compound	space group	functional	remark	result	expt.
LiMn4Ge3Te8	P4mm	DFT-r2SCAN	-	site magnetic moment (max.) 4.12 μ_B; Js 0.00 T; magnitude of the spin polarisation P at the Fermi energy 0.00 %; energy of the lowest non-ferromagnetic order relative to the ferromagnetic state -427.4 meV per magnetic atom	-
intermetallic Co8Pt	I4/mmm	DFT-r2SCAN	-	site magnetic moment (max.) 2.01 μ_B; Js 1.75 T; magnitude of the spin polarisation P at the Fermi energy 62 %; energy of the lowest non-ferromagnetic order relative to the ferromagnetic state 213 meV per magnetic atom	-
manganese vanadium chloride (MnV3Cl8)	P-3m1	r2SCAN+U+rVV10	-	site magnetic moment (max.) 4.47 μ_B; Js 0.00 T; energy of the lowest non-ferromagnetic order relative to the ferromagnetic state -22 meV per magnetic atom	-
dysprosium molybdenum oxide (DyMoO3)	Pnma	r2SCAN+U	4f moments left out	site magnetic moment (max.) 1.67 μ_B; Js 0.00 T; energy of the lowest non-ferromagnetic order relative to the ferromagnetic state -59 meV per magnetic atom	-
CuGe2O5	Pmc21	DFT-HSE06	-	site magnetic moment (max.) 0.77 μ_B; Js 0.00 T; energy of the lowest non-ferromagnetic order relative to the ferromagnetic state -9 meV per magnetic atom	-
TiMnB4	P6/mmm	DFT-r2SCAN	-	site magnetic moment (max.) 2.81 μ_B; Js 0.00 T; magnitude of the spin polarisation P at the Fermi energy 0.00 %; energy of the lowest non-ferromagnetic order relative to the ferromagnetic state -13.9 meV per magnetic atom	-
chalcopyrite copper iron sulfide	-	DFT-r2SCAN	-	site magnetic moment (max.) 3.36 μ_B; Js 0.00 T; energy of the lowest non-ferromagnetic order relative to the ferromagnetic state -392 meV per magnetic atom	ordered moment 3.9 μB (chalcopyrite, for Fe)
FeNbO4 (iron(III) niobate)	P-421m	r2SCANh	-	site magnetic moment (max.) 3.99 μ_B; Js 0.00 T; energy of the lowest non-ferromagnetic order relative to the ferromagnetic state -99 meV per magnetic atom	-
sodium silver copper oxide (NaAgCu2O4)	P-1	r2SCAN+U	-	site magnetic moment (max.) 0.61 μ_B; energy of the lowest non-ferromagnetic order relative to the ferromagnetic state -92 meV per magnetic atom	-
Ag2NiO5Te	C2/m	r2SCAN+U	the magnetic order is undecided	site magnetic moment (max.) 1.68 μ_B; Js 0.00 T; energy of the lowest non-ferromagnetic order relative to the ferromagnetic state -1 meV per magnetic atom	-
beryllium manganese oxide (BeMnO2)	I-42d	r2SCAN+U	-	site magnetic moment (max.) 3.98 μ_B; Js 0.00 T; energy of the lowest non-ferromagnetic order relative to the ferromagnetic state -203 meV per magnetic atom	-
BiMnO5P	P-1	r2SCAN+U	-	site magnetic moment (max.) 4.21 μ_B; Js 0.00 T; energy of the lowest non-ferromagnetic order relative to the ferromagnetic state -2.4 meV per magnetic atom	-
cadmium manganese indium oxide (CdMnIn4O8)	F-43m	r2SCAN+U	-	site magnetic moment (max.) 4.18 μ_B; Js 0.00 T; energy of the lowest non-ferromagnetic order relative to the ferromagnetic state -1 meV per magnetic atom	-
CrO6SbSi	P-31c	r2SCAN+U	-	site magnetic moment (max.) 2.38 μ_B; Js 0.00 T; energy of the lowest non-ferromagnetic order relative to the ferromagnetic state -4.2 meV per magnetic atom	-
KFeSiO4	Pna21	r2SCAN+U+rVV10	-	site magnetic moment (max.) 3.79 μ_B; Js 0.00 T; energy of the lowest non-ferromagnetic order relative to the ferromagnetic state -8 meV per magnetic atom	-
intermetallic Co5Pt	Cmmm	DFT-r2SCAN	-	site magnetic moment (max.) 2.07 μ_B; Js 1.64 T; magnitude of the spin polarisation P at the Fermi energy 63 %; energy of the lowest non-ferromagnetic order relative to the ferromagnetic state 168 meV per magnetic atom	-
cobalt gallium vanadium selenide (CoGaV3Se8)	R3m	DFT-r2SCAN	-	site magnetic moment (max.) 2.16 μ_B; Js 0.00 T; energy of the lowest non-ferromagnetic order relative to the ferromagnetic state -11 meV per magnetic atom	-
Co2VO4	P41	r2SCAN+U	-	site magnetic moment (max.) 2.56 μ_B; Js 0.16 T; energy of the lowest non-ferromagnetic order relative to the ferromagnetic state -32 meV per magnetic atom	Co2VO4 (spinel, Fd-3m): saturation moment per atom 0.03 μB (4.2 K)
Ni(ClO3)2 (nickel chlorate)	P21/c	r2SCAN+U	-	site magnetic moment (max.) 1.72 μ_B; Js 0.00 T; energy of the lowest non-ferromagnetic order relative to the ferromagnetic state -3 meV per magnetic atom	-
VW6O12	R-3	DFT-r2SCAN	-	site magnetic moment (max.) 1.85 μ_B; Js 0.00 T; energy of the lowest non-ferromagnetic order relative to the ferromagnetic state -3 meV per magnetic atom	-
intermetallic VCu5AgBe3	P4mm	DFT-r2SCAN	-	site magnetic moment (max.) 1.04 μ_B; Js 0.00 T; magnitude of the spin polarisation P at the Fermi energy 0.00 %; energy of the lowest non-ferromagnetic order relative to the ferromagnetic state -28 meV per magnetic atom	-
lead molybdenum oxide (Pb2MoO4)	P21/c	r2SCAN+U	-	site magnetic moment (max.) 1.09 μ_B; Js 0.00 T; energy of the lowest non-ferromagnetic order relative to the ferromagnetic state -2 meV per magnetic atom	-
CrF2MgO8P2V	P-1	r2SCAN+U	-	site magnetic moment (max.) 2.45 μ_B; Js 0.00 T; energy of the lowest non-ferromagnetic order relative to the ferromagnetic state -1 meV per magnetic atom	-
bismuth oxide (Bi13O20)	I23	DFT-r2SCAN	the magnetic order is undecided	site magnetic moment (max.) 0.19 μ_B; Js 0.02 T; energy of the lowest non-ferromagnetic order relative to the ferromagnetic state 0.0 meV per magnetic atom	-
Rb4Mn3ZrO2F10	P4/mmm	r2SCAN+rVV10	-	site magnetic moment (max.) 4.19 μ_B; Js 0.00 T; energy of the lowest non-ferromagnetic order relative to the ferromagnetic state -46 meV per magnetic atom	-
CrS3Si	C2/m	r2SCAN+rVV10	-	site magnetic moment (max.) 2.75 μ_B; Js 0.00 T; energy of the lowest non-ferromagnetic order relative to the ferromagnetic state -36 meV per magnetic atom	-
aluminum chromium molybdenum oxide (AlCrMoO6)	P42nm	r2SCAN+U	-	site magnetic moment (max.) 2.37 μ_B; Js 0.00 T; energy of the lowest non-ferromagnetic order relative to the ferromagnetic state -3 meV per magnetic atom	-
zincblende cobalt mononitride	-	r2SCAN+rVV10	-	site magnetic moment (max.) 1.07 μ_B; Js 0.00 T; magnitude of the spin polarisation P at the Fermi energy 0.00 %; energy of the lowest non-ferromagnetic order relative to the ferromagnetic state -33 meV per magnetic atom	-
ScMnCo2	Fm-3m	DFT-r2SCAN	-	site magnetic moment (max.) 3.24 μ_B; Js 0.98 T; magnitude of the spin polarisation P at the Fermi energy 42 %; energy of the lowest non-ferromagnetic order relative to the ferromagnetic state 72 meV per magnetic atom	-
tantalum vanadium oxide (Ta2V4O9)	C2/c	r2SCAN+U	-	site magnetic moment (max.) 2.05 μ_B; Js 0.00 T; energy of the lowest non-ferromagnetic order relative to the ferromagnetic state -198 meV per magnetic atom	-
lithium zirconium sulfide (Li2Zr7S9)	P-6m2	DFT-r2SCAN	the magnetic order is undecided	site magnetic moment (max.) 0.40 μ_B; Js 0.05 T; magnitude of the spin polarisation P at the Fermi energy 34 %	-
(VO)2P2O7	Pbcn	r2SCAN+U	-	site magnetic moment (max.) 0.73 μ_B; Js 0.00 T; energy of the lowest non-ferromagnetic order relative to the ferromagnetic state -5 meV per magnetic atom	-